| formula | space group | system | functional | result |
|---|---|---|---|---|
| hexagonal LiSi2N3 | P6_1 | - | r²SCAN | density 3.06 g/cm³; energy above competing phases 58 meV/atom; cohesive energy 5.48 eV/atom |
| orthorhombic Ti2O3F2 | Cmmm | compare: mixture | LDA | volume in LDA 12.30 Å³ per atom; formation energy in LDA -3.463 eV per atom |
| CrOCl | Pmmn | - | PBE | largest atomic moment 2.37 μB; magnetisation 0.00 T; lead of parallel spins over the best other order -5 meV per magnetic atom |
| Li2MnVO4 | Pc | - | r2SCAN+U | largest atomic moment 4.12 μB; magnetisation 0.00 T; lead of parallel spins over the best other order -10.5 meV per magnetic atom |